Calculated properties

Zr5Se6Te4 [P-3m1] (+1% biaxial strain in the (0001) plane) was studied in r²SCAN+rVV10, where its D(E) averaged from about 0.4 eV below to about 0.4 eV above EF equals 0.238 states/eV per atom, its E_strain equals 1.561 meV/atom and its mean in-plane stress (negative in compression) equals 0.975 GPa.
Within r²SCAN+SOC, Hf2Ta3Si4 [P21/c] is found to have a D(E) averaged from about 0.4 eV below to about 0.4 eV above EF of 0.319 states/eV per atom.